Simulation summary

We ran HSE06 on Re replacing Mn in cubic MnFeSi2 (Fm-3m) (on 1 of 8 sublattice sites) and found that its electronic density of states near the Fermi level (within about 0.4 eV) is 0.452 states/eV per atom.
We ran rVV10 on Sb substituting for Mo (site 3 of 3) in TiMo3S5Se3 (Cm) (1 in 6) and found that its substitution energy E_sub is 3.58 eV.
We ran HSE06 on a (100) slab of orthorhombic CdHg3ZnTe5 (Imm2) (9.1 Å thick film) and found that its surface energy σ is 0.16 J/m2.
We ran HSE06 on the (110) surface of Rb2TcCl2I4 (C2/m) (18.3 Å film) (remark: doubtful: the run may have ended in a false, metastable or unconverged electronic or spin state) and found that its calculated E_g is 0.00 eV.
We ran r2SCAN+rVV10 on Co substituting for Zn in TaNiCuZn (F-43m) (1 in 8) and found that its electronic density of states near the Fermi level (within about 0.4 eV) is 0.485 states/eV per atom, its spin polarization around the Fermi energy is -0.36 %, its total spin moment per cell is 1.623 μB and its largest atomic spin magnetic moment is 1.940 μB.
When tetragonal WIr5Al4 (P4/mmm) is calculated with HSE06, the calculated E_g is 0.00 eV.
When rhombohedral BaRhCu2 (R-3m) is calculated with PET-OMAD-S (machine-learned potential), the shear modulus (VRH average) is 23.75 GPa, the Hill-averaged Young's modulus is 63.84 GPa, the stiffness matrix element C11 is 160.6 GPa, the stiffness matrix element C12 is 78.11 GPa, the stiffness matrix element C13 is 17.23 GPa and the stiffness matrix element C33 is 103.5 GPa.
We ran PBEsol on a (100) slab of tetragonal PbTe2 (I4/mcm) (6.9 Å thick film) and found that its electron work function is 4.76 eV.
When P replacing Si (site 3 of 5) in monoclinic Sn8Ge3Si5 (Pm) (on 1 of 10 sublattice sites) is calculated with HSE12s, the electronic density of states near the Fermi level (within about 0.4 eV) is 0.112 states/eV per atom.
When a neutral Cd interstitial in tetragonal MgCd5Te6 (P-4m2) (24-atom supercell, referenced to the pure elements) is calculated with HSE06 (remark: doubtful: it includes the strain energy of another functional's geometry), the formation enthalpy is 2.10 eV.
When a (10-10) slab of hexagonal ScAuIn (P6_3/mmc) (12.4 Å thick film) is calculated with r2SCAN+SOC, the electronic density of states near the Fermi level (within about 0.2 eV) is 0.588 states/eV per atom.
When a neutral Te interstitial in triclinic TiMo3S6Te2 (P1) (24-atom supercell, referenced to the pure elements) is calculated with r2SCAN (remark: doubtful: it includes the strain energy of another functional's geometry), the formation enthalpy is 3.42 eV.
When a (110) slab of tetragonal ScPt5Zn4 (P4/mmm) (6.1 Å thick film) is calculated with r2SCAN, the surface energy σ is 1.59 J/m2.
We ran MACE-MPA-0 (machine-learned potential) on tetragonal Co2ZrGe2 (I4/mmm) and found that its minimum optical phonon frequency ω_min at the Γ point (imaginary modes negative) is 85.83 1/cm.
We ran HSEsol on a neutral N monovacancy (site 3 of 3) in rhombohedral Ga2Al2N3P (R3m) (32-atom host supercell) and found that its electronic density of states near the Fermi level (within about 0.4 eV) is 0.130 states/eV per atom.
We ran PBEsol on a (100) slab of tetragonal Sr2CuO2ClBr (I4mm) (9.8 Å thick film) and found that its electron work function is 4.26 eV.
We ran r2SCAN+rVV10 on Br replacing Se (site 3 of 4) in wurtz-kesterite Li2ZnGeSe4 (on 1 of 16 sublattice sites) and found that its substitution energy E_sub is 0.14 eV.
When Hf replacing Ti in tetragonal TiV5W2 (I4/mmm) (on 1 of 4 sublattice sites) is calculated with GAM, the electronic density of states near the Fermi level (within about 0.4 eV) is 1.416 states/eV per atom.
We ran PBEsol on a (101) slab of tetragonal Ni8P (I4/mmm) (9.4 Å thick film) and found that its net magnetic moment μ is 0.30 μB per atom.
When orthorhombic LiZnCl3 (Cmc2_1) is calculated with rVV10, the CBM effective mass is 0.45 m₀.
We ran PBEsol on a neutral Ta monovacancy in trigonal Ti2TaB6 (P-31m) (54-atom host supercell) and found that its electronic density of states near the Fermi level (within about 0.4 eV) is 0.167 states/eV per atom.
When a neutral N monovacancy in triclinic Hf4NO (P-1) (36-atom host supercell) is calculated with HSE12, the electronic density of states near the Fermi level (within about 0.4 eV) is 0.290 states/eV per atom.
When a (010) slab of monoclinic Ca5MgS6 (C2/m) (5.9 Å thick film) is calculated with HSE06, the calculated E_g is 2.47 eV.
We ran r2SCAN on a neutral Se-on-Si antisite in a sheet of SiSbSe3 (30-atom cell) and found that its calculated widest band gap in the vicinity of the Fermi level is 1.014 eV and its calculated highest occupied to lowest unoccupied eigenvalue gap is 1.014 eV.
We ran HSE06 on a (101) slab of tetragonal Ir3Si (I4/mcm) (6.6 Å thick film) and found that its electronic density of states near the Fermi level (within about 0.2 eV) is 0.471 states/eV per atom.
When W replacing Ta (site 3 of 3) in trigonal Ta3Nb5C6Si2 (P3m1) (11.1% W doping) is calculated with r2SCAN-L (remark: doubtful), the electronic density of states near the Fermi level (within about 0.4 eV) is 0.405 states/eV per atom.
When a neutral Ga monovacancy in tetragonal Ni5Cu2Ga (I4/mmm) (32-atom supercell, referenced to the pure elements) is calculated with r2SCAN, the formation enthalpy is 3.00 eV.
When tetragonal NiCuIn4 (P4/mmm) is calculated with PBEsol, the minimum optical phonon frequency ω_min at the Γ point (imaginary modes negative) is 74.50 1/cm.
We ran HSE06 on a (11-20) slab of rhombohedral FrCrSe2 (R-3m) (7.7 Å thick film) and found that its net magnetic moment μ is 0.75 μB per atom.
When Mn replacing Fe in hexagonal FeCoAs (P-62m) (on 1 of 9 sublattice sites) is calculated with PBEsol+DMFT, the maximum PM-phase persistent d-shell moment is 3.066 μB and the maximum instantaneous local moment of a d shell is 3.318 μB.
We ran HSE06 on the (001) surface of Na2TiO3 (C2/c) (10.0 Å film) and found that its average nearest-neighbor distance is 1.947 Å, its film thickness measured between the outermost atomic centers is 9.680 Å and its smallest interatomic separation is 1.729 Å.
When monoclinic Ca2ZrSnP2N2 (P2/m) is calculated with MACE-MPA-0 (machine-learned potential) (remark: doubtful: the cell and its end members may not have kept one structure), the formation energy referenced to the P2/m phases of Ca2ZrSnN4 and Ca2ZrSnP4 is 286.6 meV per atom.